Simulation summary

| Formula | Space group | System | experiment | Theory | Result |
|---|---|---|---|---|---|
| As1 B2 In2 N3 | Pmm2 | - | - | DFT-r2SCAN | lowest optical phonon at the zone centre (negative if imaginary) -326.4 cm⁻¹ |
| cubic BaZrO3 | Pm-3m | - | electronic permittivity 4 | DFT-PBEsol | lowest optical phonon at the zone centre (negative if imaginary) 88.22 cm⁻¹; mean electronic relative permittivity 4.933; long-wavelength refractive index (mean over directions) 2.221; birefringence (extraordinary less ordinary index) 0.000 |
| Cu2 Ti1 | P6/mmm | - | - | BEEF-vdW | lowest optical phonon at the zone centre (negative if imaginary) 70.28 cm⁻¹ |
| Ge1 Si1 Sn1 | P3m1 | +2% biaxial strain parallel to (0001) | - | DFT-PBEsol | lowest optical phonon at the zone centre (negative if imaginary) 43.51 cm⁻¹ |